Benchmark for NaGd3GeS7 (P63)

Lattice constant c
- calculated, PBE+U: 5.878 Å
- measured: 5.801 Å (hexagonal, single crystal)

Lattice constant a
- calculated, PBE+U: 10.07 Å
- measured: 9.865 Å (hexagonal, single crystal)